{"compound": "TiCuAl2", "space_group": "Pmn21", "method": "PET-OMat-S (machine-learned potential)", "remark": "without LO-TO splitting", "maximum zone-center phonon frequency (no LO-TO splitting) [1/cm]": 397}
{"compound": "NaInGeS4", "space_group": "P63", "system": "at 8 GPa", "method": "GLLB-SC", "theoretical band gap Eg [eV]": 2.77}
{"compound": "InGaS2", "space_group": "Pmn21", "method": "DFT-PBEsol", "bulk modulus [GPa]": 36}
{"compound": "Cu3PS2Se2", "space_group": "C2", "system": "+6.75% shear strain between [100] and [010]", "method": "PET-OMat-S (machine-learned potential)", "lowest q = 0 optical phonon frequency ν_opt (minus sign if imaginary) [1/cm]": 53.47}
{"compound": "Sc3In2GaN6", "space_group": "C2/m", "method": "DFT (LDA)", "hole effective mass mh* harmonically averaged over directions [m₀]": 0.592}
{"compound": "Ge3C", "space_group": "P-4m2", "method": "DFT-PBEsol", "volume [Å³ per atom]": 16.9}
{"compound": "Rb3Sb2Cl9", "space_group": "P321", "system": "on the lattice of Cs3Sb2Cl9", "method": "DFT (LDA)", "me* [m₀]": 0.56}
{"compound": "rock-salt MgS", "space_group": "Fm-3m", "system": "+0.75% biaxial strain in the (111) plane", "method": "DFT-PBEsol", "hole effective mass mh* harmonically averaged over directions [m₀]": 0.484, "strain-induced change in total energy [meV/atom]": 1.008, "average in-plane stress (tensile positive) [GPa]": 1.240}
{"compound": "AuCuSn8", "space_group": "C222", "system": "-1% uniaxial strain along [100]", "method": "DFT-PBEsol", "volume [Å³ per atom]": 24.0}
{"compound": "GeSi3C3Sn", "space_group": "C2", "system": "+4.5% biaxial strain in the (001) plane", "method": "DFT-PBEsol", "distance from tin to the furthest atom in its first coordination sphere [Å]": 2.535, "relative change in the (001) interplanar spacing [%]": -2.744}
{"compound": "ZrNbC2", "space_group": "Pmmn", "method": "optB88-vdW", "remark": "doubtful: it includes the strain energy of another functional's geometry", "E_f [eV/atom]": -0.87}
{"compound": "Ti", "space_group": "Im-3m", "method": "DFT (LDA)", "electronic DOS in a window of about ±0.2 eV centered on the Fermi energy [states/eV per atom]": 2.141, "mean Fermi velocity ⟨vF⟩ [10⁵ m/s]": 3.150}